Computed values

With r²SCAN+U, we obtain for CCoLi₂O₇S (space group P2₁/m) a Vzz at the Li nucleus of 0.154 ×10²¹ V/m², a quadrupole asymmetry parameter for lithium of 0.79, a size of the Li NMR quadrupolar coupling CQ of 0.149 MHz, a maximum lithium nuclear quadrupole resonance (NQR) frequency of 0.082 MHz, a Vzz at the Co nucleus of -9.79 ×10²¹ V/m² and a quadrupole asymmetry parameter for cobalt of 0.09.
With DFT (r2SCAN), we obtain for ordered Sn₀.₂₅Ge₀.₇₅O₂ (space group Immm) a Vzz at the Sn nucleus of 5.95 ×10²¹ V/m² and a quadrupole asymmetry parameter for tin of 0.75.
With r²SCAN+U+rVV10, we obtain for Cl₆CoKMg (space group P312) a Vzz at the K nucleus of -1.56 ×10²¹ V/m², a quadrupole asymmetry parameter for potassium of 0.01, a size of the K NMR quadrupolar coupling CQ of 2.27 MHz, a maximum potassium nuclear quadrupole resonance (NQR) frequency of 1.14 MHz, a Vzz at the Mg nucleus of 0.39 ×10²¹ V/m² and a quadrupole asymmetry parameter for magnesium of 0.01.
Calculations on Ho5Au2Sb (space group I4/mcm) with DFT (r2SCAN) yield a Vzz at the Sb nucleus of -6.02 ×10²¹ V/m², a quadrupole asymmetry parameter for antimony of 0.00, a size of the Sb NMR quadrupolar coupling CQ of 79.0 MHz and a maximum antimony nuclear quadrupole resonance (NQR) frequency of 23.7 MHz.
With DFT (r2SCAN), we obtain for AlPdZn (space group I4mm) a Vzz at the Pd nucleus of -4.36 ×10²¹ V/m², a quadrupole asymmetry parameter for palladium of 0.00, a size of the Pd NMR quadrupolar coupling CQ of 69.5 MHz, a maximum palladium nuclear quadrupole resonance (NQR) frequency of 20.9 MHz, a Vzz at the Zn nucleus of -2.71 ×10²¹ V/m² and a quadrupole asymmetry parameter for zinc of 0.00.
With DFT (r2SCAN), we obtain for Mg2MoB6 (space group P6/mmm) a Vzz at the Mg nucleus of -0.08 ×10²¹ V/m², a quadrupole asymmetry parameter for magnesium of 0.07, a size of the Mg NMR quadrupolar coupling CQ of 0.367 MHz, a maximum magnesium nuclear quadrupole resonance (NQR) frequency of 0.110 MHz, a Vzz at the Mo nucleus of 4.72 ×10²¹ V/m² and a quadrupole asymmetry parameter for molybdenum of 0.02.
With DFT (r2SCAN), we obtain for Cs₅Pb₈Tl (space group R3̄m) a Vzz at the Tl nucleus of -24.6 ×10²¹ V/m² and a quadrupole asymmetry parameter for thallium of 0.00.
Calculations on AsI₆Li₂Rb (space group R3̄) with r²SCAN+rVV10 yield a Vzz at the Rb nucleus of -2.47 ×10²¹ V/m², a quadrupole asymmetry parameter for rubidium of 0.00, a size of the Rb NMR quadrupolar coupling CQ of 7.97 MHz, a maximum rubidium nuclear quadrupole resonance (NQR) frequency of 3.98 MHz, a Vzz at the Li nucleus of 0.007 ×10²¹ V/m² and a quadrupole asymmetry parameter for lithium of 0.00.